Computed values

We ran rev-vdW-DF2 on 4Ha-niobium diselenide (remark: doubtful) and found that its density of states within about 0.4 eV of the Fermi level is 0.705 states/eV per atom.
When an In substitutional on Rh in RhO<sub>2</sub> (rhodium dioxide) (P4<sub>2</sub>/mnm, No. 136) (1 in 8) is calculated with r²SCAN, the density of states within about 0.4 eV of the Fermi level is 0.567 states/eV per atom.
When a Cl substitutional on Te in a sheet of HfSeTe (25% Cl) is calculated with GGA-PBE (remark: doubtful), the density of states within about 0.4 eV of the Fermi level is 0.320 states/eV per atom.
When Ti2TaWCo8 (P3m1) is calculated with vdW-DF-C09, the density of states within about 0.4 eV of the Fermi level is 1.498 states/eV per atom, the spin polarisation near the Fermi level is -6.45 % and the largest spin moment on one atom is 0.697 μB.
When NbMoGe<sub>2</sub>Si<sub>2</sub> (P1, No. 1) is calculated with GGA-PBE, the density of states within about 0.4 eV of the Fermi level is 0.304 states/eV per atom.
When a neutral Zr vacancy (site 3 of 3) in Zr<sub>5</sub>CN<sub>4</sub> (R-3m, No. 166) (30-atom cell) is calculated with LDA, the density of states within about 0.4 eV of the Fermi level is 0.252 states/eV per atom.
When a Pb substitutional on Tl in AuTl<sub>2</sub> (I4/mcm, No. 140) (25% Pb) is calculated with GGA-PBE, the density of states within about 0.4 eV of the Fermi level is 0.433 states/eV per atom.
We ran optB88-vdW on NbWS<sub>3</sub>Se (P3m1, No. 156) and found that its density of states within about 0.4 eV of the Fermi level is 0.376 states/eV per atom.
We ran RPBE on a neutral Ta vacancy in HfTa<sub>2</sub>Mo<sub>2</sub>C<sub>5</sub> (C2/m, No. 12) (30-atom cell) and found that its density of states within about 0.4 eV of the Fermi level is 0.368 states/eV per atom.
When a neutral native Au interstitial in PtAu (R-3m, No. 166) (32-atom cell) is calculated with r²SCAN (remark: doubtful), the density of states within about 0.4 eV of the Fermi level is 0.597 states/eV per atom.
When a P substitutional on N in Ti<sub>2</sub>CN (R-3m, No. 166) (14.3% P) is calculated with GGA-PBEsol, the density of states within about 0.4 eV of the Fermi level is 0.322 states/eV per atom.
When Sr<sub>2</sub>TiNbO<sub>6</sub> (Fm-3m, No. 225) is calculated with revPBE, the density of states within about 0.4 eV of the Fermi level is 0.212 states/eV per atom.
We ran SCAN on a N substitutional on C (site 1 of 2) in W<sub>2</sub>C (ditungsten carbide) (P-31m, No. 162) (1 in 9) and found that its density of states within about 0.4 eV of the Fermi level is 0.555 states/eV per atom.
We ran SCAN on an O substitutional on N in VWN<sub>2</sub> (P-6m2, No. 187) (5.56% O) and found that its density of states within about 0.4 eV of the Fermi level is 0.501 states/eV per atom.
When a Nb substitutional on Ti (site 1 of 3) in Ti<sub>5</sub>Al<sub>2</sub>C<sub>3</sub> (R-3m, No. 166) (1 in 20) is calculated with LDA, the density of states within about 0.4 eV of the Fermi level is 0.355 states/eV per atom.
We ran GGA-PBE on neutral Ti on the Mo site (site 1 of 3) in TiMo<sub>7</sub>N<sub>8</sub> (P3m1, No. 156) (32-atom cell) and found that its density of states within about 0.4 eV of the Fermi level is 0.466 states/eV per atom.